Computed values

According to HSE06 ΔSCF on r2SCAN+rVV10 geometries, a surface Si atom (bonded to 3 Si, and to N of the adsorbate; 0.5 Å below the adsorbate-free surface's top heavy atom) beside intact adsorbed MeNH2 on bare Si(100), with buckled dimers (p(2×2)) (coverage 0.85 per nm²) has a binding energy E_b of the silicon 2p3/2 level with respect to the vacuum level of the surface without adsorbates (calibrated to one measured line) of 105.04 eV and an E_B(Si 2p3/2) − E_B(substrate Si 2p3/2) of 0.75 eV.